Simulation summary

At the r2SCAN meta-GGA level, an O atom (of a hydroxyl; neighbours Zn at 2.09 Å (which has 4 O), Ga at 2.11 Å (5 O), In at 2.15 Å (5 O); H at 0.993 Å; 0.99 Å from the defect) at interstitial H (charge +1; as a hydroxyl; nearest metals Zn at 2.5 Å, In at 2.6 Å, Zn at 2.6 Å, Ga at 2.7 Å and Zn at 2.9 Å) in low-density amorphous structure of InGaZnO<sub>4</sub> at 5.53 grams per cubic centimetre (remark: such values missed their lab check; a learned potential made the glass; the structure isn't a minimum in HSE06; includes a lasting rearrangement of the glass; the sign means little, as η is near 1) shows a quadrupole coupling C_Q of ¹⁷O of 4.53 MHz and a field-gradient asymmetry η of 0.81.